Computed values

## PtNb2S6 (space group P-1, no. 2), C2/m order
PBEsol+DMFT results
max. long-lived d moment (PM state): 0.219 μ_B
maximum instantaneous local moment of a d shell: 1.680 μ_B
quasiparticle mass enhancement: 1.139

## Sn4H8N2S2 (space group C2/c, no. 15)
r2SCAN+rVV10 results
volume per atom: 16.3 Å³/atom

## MoRuCo (space group Amm2, no. 38)
DFT-r2SCAN results
maximum first-shell bond length around molybdenum: 2.875 Å

## Ruddlesden-Popper Sr2FeO4, spins parallel
DFT-PBEsol results
theoretical energy gap: 0.00 eV